{"compound": "RbGa3", "space_group": "I-4m2, no. 119", "method": "r2SCAN", "highest phonon frequency ω_max [1/cm]": 271, "frequency of the highest longitudinal optical (LO) mode at the Γ point [1/cm]": 270, "mean vibrational frequency [1/cm]": 123, "θD (from mean phonon frequency) [K]": 236, "largest gap in the phonon spectrum [1/cm]": 23, "zero-point energy (ZPE) [meV atom⁻¹]": 22.8}
{"compound": "6H-Ba3YIr2O9", "method": "r2SCAN", "remark": "may be too low, without LO-TO splitting", "highest phonon frequency ω_max [1/cm]": 788}
{"compound": "CrCoPt2", "space_group": "P4/mmm, no. 123", "method": "r2SCAN", "highest phonon frequency ω_max [1/cm]": 285, "mean vibrational frequency [1/cm]": 162, "θD (from mean phonon frequency) [K]": 312, "largest gap in the phonon spectrum [1/cm]": 21, "zero-point energy (ZPE) [meV atom⁻¹]": 30.2, "specific heat cv at 298 K [J g⁻¹ K⁻¹]": 0.188}
{"compound": "Zr2TiNi4Sb4", "space_group": "I-42m, no. 121", "method": "r2SCAN", "highest phonon frequency ω_max [1/cm]": 271, "frequency of the highest longitudinal optical (LO) mode at the Γ point [1/cm]": 271, "mean vibrational frequency [1/cm]": 179, "θD (from mean phonon frequency) [K]": 344, "largest gap in the phonon spectrum [1/cm]": 0, "zero-point energy (ZPE) [meV atom⁻¹]": 33.3}
{"compound": "CaZnTi2O6", "space_group": "C2/c", "method": "r2SCAN", "highest phonon frequency ω_max [1/cm]": 891, "frequency of the highest longitudinal optical (LO) mode at the Γ point [1/cm]": 891, "mean vibrational frequency [1/cm]": 368, "θD (from mean phonon frequency) [K]": 706, "largest gap in the phonon spectrum [1/cm]": 53, "zero-point energy (ZPE) [meV atom⁻¹]": 68.5}
{"compound": "KLiSi2O5", "space_group": "P2_1, no. 4", "method": "r2SCAN", "highest phonon frequency ω_max [1/cm]": 1170, "frequency of the highest longitudinal optical (LO) mode at the Γ point [1/cm]": 1170, "mean vibrational frequency [1/cm]": 476, "θD (from mean phonon frequency) [K]": 913, "largest gap in the phonon spectrum [1/cm]": 140, "zero-point energy (ZPE) [meV atom⁻¹]": 88.5}
{"compound": "Ba3AgUS6", "space_group": "R-3c, no. 167", "method": "r²SCAN+rVV10", "highest phonon frequency ω_max [1/cm]": 355, "mean vibrational frequency [1/cm]": 147, "θD (from mean phonon frequency) [K]": 282, "largest gap in the phonon spectrum [1/cm]": 43, "zero-point energy (ZPE) [meV atom⁻¹]": 27.4, "specific heat cv at 298 K [J g⁻¹ K⁻¹]": 0.273}
{"compound": "MnAl2SeS3", "space_group": "P1", "method": "r2SCAN", "highest phonon frequency ω_max [1/cm]": 484, "frequency of the highest longitudinal optical (LO) mode at the Γ point [1/cm]": 484, "mean vibrational frequency [1/cm]": 246, "θD (from mean phonon frequency) [K]": 472, "largest gap in the phonon spectrum [1/cm]": 40, "zero-point energy (ZPE) [meV atom⁻¹]": 45.8}
{"compound": "tetragonal YOF", "space_group": "P4/nmm", "method": "r2SCAN", "highest phonon frequency ω_max [1/cm]": 624, "frequency of the highest longitudinal optical (LO) mode at the Γ point [1/cm]": 607, "mean vibrational frequency [1/cm]": 298, "θD (from mean phonon frequency) [K]": 572, "largest gap in the phonon spectrum [1/cm]": 0, "zero-point energy (ZPE) [meV atom⁻¹]": 55.5}
{"compound": "PbTa4O11", "space_group": "R32, no. 155", "method": "r2SCAN", "highest phonon frequency ω_max [1/cm]": 898, "mean vibrational frequency [1/cm]": 360, "θD (from mean phonon frequency) [K]": 690, "largest gap in the phonon spectrum [1/cm]": 14, "zero-point energy (ZPE) [meV atom⁻¹]": 66.9, "specific heat cv at 298 K [J g⁻¹ K⁻¹]": 0.274}
{"compound": "In5GaS8", "space_group": "I-4", "method": "r2SCAN", "highest phonon frequency ω_max [1/cm]": 329, "mean vibrational frequency [1/cm]": 165, "θD (from mean phonon frequency) [K]": 317, "largest gap in the phonon spectrum [1/cm]": 12, "zero-point energy (ZPE) [meV atom⁻¹]": 30.7, "specific heat cv at 298 K [J g⁻¹ K⁻¹]": 0.363}
{"compound": "AgReO4", "space_group": "I41/a", "method": "r2SCAN", "highest phonon frequency ω_max [1/cm]": 958, "mean vibrational frequency [1/cm]": 346, "θD (from mean phonon frequency) [K]": 664, "largest gap in the phonon spectrum [1/cm]": 465, "zero-point energy (ZPE) [meV atom⁻¹]": 64.4, "specific heat cv at 298 K [J g⁻¹ K⁻¹]": 0.320}